PBEsol predicts that Nᵢ in bixbyite indium oxide (space group Ia-3) (defect charge of +3) has a N–O distance for the 2 nearest O atoms among the neighbors of N and of its initial site of 1.28 Å and an interatomic distance between N and the 3rd through 4th nearest of the oxygen atoms neighboring it or its unrelaxed position of 2.52 Å.

r²SCAN on r²SCAN+rVV10 geometries gives a Si atom (in C4H13N2Si; bonded to H and 2 N, and to O of the surface) of the adsorbed product of the step O-H* + SiH(NMe2)3 → O-SiH(NMe2)2* + HNMe2 on hydroxylated anatase TiO2(001), with 4.7 terminal OH per nm² (coverage 0.78 per nm²) (remark: the real surface's full reconstruction is left out; the product may have lower forms) a ground-state Bader charge of Si of 3.01 e, a Bader charge on Si in the core-hole state, including the charge of the hole of 2.81 e and a Bader electron gain ΔN of the adsorbate in response to core ionization (overestimates the transferred charge) of 0.26.

r²SCAN with semicore states predicts that an O atom (bonded to 4 In at 2.13 to 2.23 Å) in amorphous In-Ga-Zn-O (In:Ga:Zn = 3:1:1) (quenched, defect-free, sample ID 5) (remark: such values missed their lab check; a learned potential made the glass; the sign means little, as η is near 1) has a C_Q(¹⁷O) of -1.57 MHz.

optB88-vdW//rev-vdW-DF2 gives the elementary step SiH₄* → SiH₃* + H* on F-covered Mo(321) with 10.8 preadsorbed F atoms per nm² (in-plane cell area 1.11 nm²) (remark: the same calculation in rev-vdW-DF2 missed its lab check on clean surfaces' barriers; the layer rearranges into a higher form than its reference, and a lower one may exist; the saddle has no imaginary mode on a rigid slab) an Ea of the reverse step, with the products adsorbed apart as the reference of 0.45 eV.

RPBE//rev-vdW-DF2 predicts that the splitting of surface-bound HCHO into surface-bound CH₂ and one oxygen adatom on ruthenium (0001) precovered with methylcyclopentadienyl at an areal density of 1.9 nm⁻² (in-plane cell area 1.59 nm²) (remark: the clean surface's cell may differ in width) has a ΔETS relative to the clean surface (gas-phase reference for both) of 0.03 eV.

r²SCAN+rVV10 predicts that one HF molecule on free-standing pristine monolayer InSe (in its physisorption well) has a calculated electronic bandgap at the Gamma point (periodic sheet, 64 atoms) of 2.14 eV.

r²SCAN+rVV10 gives the etch step (*N)2(*NH)Si(OH) + HF(g) + NH3(g) → (*N)(*NH)SiF(OH) + *NH + NH3(g) (HF breaking the Si-N back bond (to *N), with NH3 as the proton's relay) on β-Si₃N₄(0001) (OH: 6.0 nm⁻², NH: 6.0 nm⁻²) (simulation cell of 1.50 nm²) (remark: this method missed its lab check on barriers; a higher saddle may lie on the way; the saddle covers only a later part of the step; the surface is metastable, as it has a lower form) a transition-state energy relative to the separated reactants of -0.11 eV.

DD-PBE0 predicts that monoclinic HfO₂ (110) twin boundary, Al on Hf site (charge state -1, one solute atom per 1.15 nm²) (remark: not checked against measurements; no finite-size charge correction) has an energy of the solute at its most stable segregation site minus that on a substitutional site in bulk HfO₂ of -0.43 eV.

LAK ΔSCF on r²SCAN geometries gives a Zn atom (neighbours O at 1.88, 1.93, 1.99 and 2.07 Å; nearest metal Zn at 2.63 Å) in Ga-Zn-O in the amorphous phase (Ga:Zn at. ratio 1:1) (quenched, defect-free, sample ID 3) (remark: not checked against measurements; a learned potential made the glass) a XPS chemical shift ΔEb of the Zn 2p level relative to its mean in the defect-free film of 0.02 eV.

LAK on r²SCAN geometries gives bulk InSb (F-43m) in which 1.56% of the indium sites are occupied by zinc (impurity density 2.3×10²⁰ cm⁻³) (without spin-orbit coupling, r2SCAN+rVV10 cell size and shape kept as before doping, periodically spaced neutral dopants) (remark: not checked against measurements) an rms hole–impurity matrix element times supercell volume at momentum transfer 0.42 Å⁻¹, 0.18 eV from the band edge of 40 eV Å³.

r²SCAN+rVV10 with HSE06 band edges gives Mn_Bi in α-bismuth selenide (remark: a charge may not be stable; this method missed its lab check) a highest stable charge state of 1 e.

r²SCAN+rVV10 gives the etch step (*Si)2(*SiH)Si• + PF5(g) → (*Si)2(*SiH)SiF + PF4(g) (the dangling bond taking F from PF5) on H/Si(100)-(2×1) with H-Si-Si-H dimers (simulation cell of 1.18 nm²) (remark: other bonds change too) a zero-point energy correction to the barrier relative to the adsorbed reactant of -0.05 eV, a transition-state ZPVE relative to that of the separated reactants of -0.06 eV and a vibrational zero-point energy of the separated products relative to that of the separated reactants of -0.06 eV.

r²SCAN+rVV10 gives a 5-atom Nb cluster on monolayer 1T-HfS2 (unreacted with the surface) (remark: this method missed its lab check) an energy of the heaped or upright form relative to the flat-lying form of -0.74 eV.

HISS predicts that defect complex of N_O and H near the interface of amorphous Al₂O₃ on amorphous InGaZnO₄ (2.5 Å from interface 1 on the amorphous InGaZnO₄ side) (remark: one site in one model; the passivant doesn't stay bonded at the defect; includes a wider rearrangement of the stack; an unsure charge correction; the same calculation in HSE06 missed its lab check) has a (+6/0) charge transition level above the a-InGaZnO₄ VBM of 2.52 eV.

HSE06 predicts that wurtzite-structure ZnS with 41.7% of its cation sites occupied by Cd (zero stress, single Zn₂₈Cd₂₀S₄₈ SQS, monodomain state) (remark: not checked against measurements) has a stiffness matrix element C11 of 103 GPa, a stiffness matrix element C12 of 52 GPa, a stiffness matrix element C13 of 43 GPa, a stiffness matrix element C33 of 118 GPa and a stiffness matrix element C44 of 23 GPa.

CCSD(T)//ωB97X-D3(BJ) gives the gas-phase dissociation ZnMe2(NCMe) → ZnMe(NCMe) + CH3 (NCMe: acetonitrile) (remark: not checked against measurements) a bond dissociation energy D_0 of 3.20 eV.

LAK ΔSCF on r²SCAN geometries gives an O atom (neighbours Ga at 1.90 Å (which has 4 O), Ga at 1.91 Å (4 O), In at 2.31 Å (7 O), In at 2.63 Å (5 O); 2.82 Å from the defect) at an O vacancy holding two H (charge 0; as two H on metals; the missing O was bonded to 2 In and 2 Zn; nearest metals In at 2.0 Å, Zn at 2.0 Å, Zn at 2.2 Å, In at 2.7 Å and Ga at 3.3 Å) in amorphous InGaZnO₄ cooled from the melt at 3 K/ps (remark: not checked against measurements; a learned potential made the glass) a XPS chemical shift ΔEb of the O 1s level relative to its mean in the defect-free film of 0.29 eV.

HSE06 ΔSCF on r²SCAN geometries predicts that an O atom (neighbours Ga at 1.88 Å (which has 4 O), Zn at 1.99 Å (4 O), Zn at 2.08 Å (5 O), Zn at 2.20 Å (4 O); 2.79 Å from the defect) at an O vacancy (charge 0; the missing O was bonded to 2 In and 2 Zn; nearest metals Zn at 1.4 Å, In at 1.8 Å, Zn at 2.3 Å, In at 3.1 Å and Zn at 3.2 Å) in amorphous In-Ga-Zn oxide (In:Ga:Zn = 1:3:2) (remark: not checked against measurements; a learned potential made the glass) has a XPS chemical shift ΔEb of the O 1s level relative to its mean in the defect-free film of 0.14 eV.

HISS predicts that Ga_Hf near the a-HfO₂/a-InGaZn₄O₇ interface (6.0 Å from interface 2 in a-HfO₂, coordinated by 6 O) (remark: one site in one model; the glass itself may hold the carrier; involves a charge at which the stack's own anions bond to each other; the same calculation in HSE06 missed its lab check) has a (+2/+1) charge transition level above the a-InGaZn₄O₇ VBM of 0.46 eV.

HSE06 on r²SCAN+rVV10 geometries gives tetragonal (P42/nmc) Hf0.5Zr0.5O2 with La on 6.25% of the cation sites, Gd on 6.25% of the cation sites and compensating vacancies on 3.12% of the O sites (stress-free, one quasi-random Hf14Zr14La2Gd2O62 cell) (remark: not checked against measurements; 4f levels left out) a highest occupied electronic level measured from that of the polar Pca2_1 structure, with energies lined up at the anions of -0.02 eV and a lowest unoccupied level relative to that of the polar Pca21 phase, aligned at the anions of 0.25 eV.

PBEsol on HSE06 geometries predicts that Mo_Si in 4H-silicon carbide (4H polytype, charge +1, spin 1/2, on the quasi-cubic site of Si, about Cs symmetry, nucleus: C with 3 Si at 1.88 to 1.92 Å and 1 Mo at 1.97 Å, 1.97 Å from the atom with the most spin) (remark: a mean over unlike nuclei or directions) has a ¹³C isotropic hyperfine parameter a_iso of -10.3 MHz, a dipolar ¹³C hyperfine coupling constant T (A∥ = a_iso + 2T) of 1.22 MHz and a net spin within the atom's Voronoi cell of 0.019 electrons.

HSE06 at r²SCAN's lattice gives Hᵢ–Li_Al in wurtzite aluminum nitride (space group P6₃mc) (charge -1, C3v symmetry, local vibrational mode: the 2nd highest of 2, mostly of atoms other than the defect's H and Li, in a phonon gap) (remark: its lab check passed, but had no case like this) a harmonic vibrational wavenumber of 599 cm-1.

r²SCAN gives Brᵢ migration in iridium monosilicide (space group Pnma) (Br sits on an Si site and kicks that Si out at equilibrium, highest saddle for migration in the (001) plane, coordination 3 Ir, 3 Si, off-site Si host atoms) a d_min(Br-Ir) of 2.29 Å, a d_min(Br-Si) of 2.54 Å, a distance from Br to the nearest occupied ideal Ir lattice site of 1.68 Å, a d(Br–nearest vacant Si site) of 1.9 Å and a site-to-site distance d for the Br jump of 1.70 Å.

r²SCAN predicts that interstitial H near the interface of HfO2 on GaAs(110) (0.2 Å into the GaAs from interface 2, the lower (110) face of GaAs against HfO2, bonded to 1 O at charge +1, bonded to 2 Hf at charge -1) (remark: one site in one model; one charge is only metastable; the same calculation in HSE06 missed its lab check) has a (+1/0) charge transition level above the VBM of GaAs of 1.11 eV.